Relaxed structures from a DFT study of the ligand transfer F* + Zn(CH3)2 → CH3* + ZnF(CH3), which hands CH3 to a top Al atom (originally bonded to 3 O and 3 F) on fluorinated α-Al2O3(0001), with 15.3 F per nm²

They can include metastable forms and reference structures, such as a clean host or a free molecule. Learned potentials proposed many of the starting structures, and made any amorphous part.

A slab (Al42C2F42H6O42Zn), relaxed in r2SCAN+rVV10 with the first 28 atoms held:
135
Lattice="12.5758 0 0 -6.2879 10.891 0 0 0 22.5" pbc="T T F"
F 10.91 0.639 6
F 1.387 1.123 6
F 3.873 1.349 6
F 6.419 2.195 6
F 9.472 2.679 6
F -0.618 2.905 6
F 1.928 3.751 6
F 4.981 4.235 6
F 7.466 4.461 6
F -2.563 5.307 6
F 0.489 5.791 6
F 2.975 6.017 6
F 5.521 6.863 6
F -4.002 7.347 6
F -1.516 7.573 6
F 1.03 8.419 6
F 4.082 8.903 6
F 6.568 9.129 6
F -3.462 9.975 6
F -0.409 10.459 6
F 2.077 10.684 6
Al 5.391 1.038 6.824
Al 0.899 2.593 6.824
Al 8.984 4.149 6.824
Al 4.492 5.705 6.824
Al 0.001 7.261 6.824
Al -4.491 8.817 6.824
Al 3.594 10.373 6.824
Al 2.696 0.519 7.152
Al 10.78 2.075 7.152
Al 6.289 3.63 7.153
Al 1.797 5.187 7.153
Al -2.694 6.742 7.153
Al 5.39 8.298 7.153
Al 0.899 9.854 7.153
O 4.28 0.076 8.066
O 6.779 0.556 8.066
O 9.605 0.924 8.066
O -0.212 1.632 8.066
O 2.287 2.112 8.066
O 5.114 2.48 8.065
O 7.873 3.188 8.066
O 10.371 3.668 8.066
O 0.622 4.036 8.066
O 3.382 4.744 8.066
O 5.88 5.223 8.066
O 8.706 5.591 8.066
O -1.11 6.3 8.066
O 1.389 6.779 8.066
O 4.215 7.147 8.066
O 6.975 7.855 8.065
O -3.103 8.335 8.066
O -0.276 8.703 8.066
O 2.483 9.411 8.066
O 4.982 9.891 8.066
O -4.768 10.259 8.066
Al 0.001 0.001 8.882
Al 8.086 1.556 8.882
Al 3.594 3.112 8.88
Al -0.898 4.668 8.881
Al 7.187 6.224 8.881
Al 2.696 7.779 8.881
Al -1.796 9.335 8.882
Al 5.392 1.037 9.425
Al 0.898 2.594 9.425
Al 8.983 4.148 9.425
Al 4.492 5.704 9.426
Al 0.001 7.261 9.426
Al -4.491 8.816 9.424
Al 3.594 10.372 9.426
O 8.362 0.112 10.242
O 11.189 0.482 10.242
O 1.112 0.961 10.24
O 3.871 1.67 10.239
O 6.697 2.038 10.242
O 9.197 2.517 10.242
O -0.621 3.225 10.242
O 2.206 3.594 10.242
O 4.706 4.072 10.242
O 7.463 4.78 10.242
O -2.286 5.15 10.241
O 0.214 5.629 10.242
O 2.972 6.335 10.242
O 5.799 6.705 10.242
O 8.298 7.184 10.241
O -1.52 7.892 10.242
O 1.308 8.261 10.241
O 3.808 8.739 10.24
O 6.565 9.447 10.241
O -3.182 9.817 10.238
O -0.683 10.296 10.242
Al 2.697 0.519 11.151
Al 10.781 2.075 11.164
Al 6.289 3.629 11.163
Al 1.797 5.186 11.163
Al -2.695 6.742 11.161
Al 5.39 8.297 11.161
Al 0.9 9.853 11.164
Al 0 -0.001 11.479
Al 8.086 1.555 11.478
Al 3.593 3.111 11.476
Al -0.898 4.669 11.477
Al 7.186 6.223 11.476
Al 2.696 7.779 11.477
Al -1.794 9.335 11.479
F 7.056 0.401 12.311
F 9.602 1.242 12.31
F -0.481 1.471 12.308
F 2.565 1.953 12.31
F 5.107 2.797 12.311
F 7.599 3.024 12.311
F -1.926 3.513 12.311
F 0.617 4.354 12.311
F 3.107 4.578 12.312
F 6.158 5.068 12.311
F 8.701 5.911 12.311
F -1.385 6.138 12.31
F 1.667 6.624 12.311
F 4.212 7.464 12.309
F 6.702 7.693 12.311
F -2.833 8.183 12.306
F -0.279 9.018 12.308
F 2.212 9.248 12.31
F 5.257 9.734 12.307
F -4.764 10.568 12.299
F -2.282 10.808 12.305
H 0.523 0.782 14.828
H -1.86 8.584 14.835
H 6.282 9.988 14.756
H -1.339 10.273 14.842
C -1.998 9.549 15.329
Zn -3.829 10.118 15.279
C -5.658 10.692 15.299
H -6.047 10.769 16.316
H -1.658 9.439 16.362
